First-principles data

- ordered AlP0.5Sb0.5 in No. 122, (110) slab, 8.2 Å thick layer: BEEF-vdW (remark: doubtful: it includes the strain energy of another functional's geometry) surface energy σ 0.7 J m⁻²
- ordered Cs0.2Rb0.8Br in No. 139, (001) slab, 17.3 Å thick layer: optB88-vdW (remark: doubtful: it includes the strain energy of another functional's geometry) surface energy σ 0.2 J m⁻²